DFT results

r²SCAN run on Ba2Rh5Si4 (Fmmm) finished: mean interband ε2 from 800 to 2500 nm = 24
r²SCAN run on Y4Ag3Sn (I4/mmm) finished: mean Bader basin volume (Y) = 17.3 Å³, mean Bader basin volume (Ag) = 30.3 Å³, mean Bader basin volume (Sn) = 37.0 Å³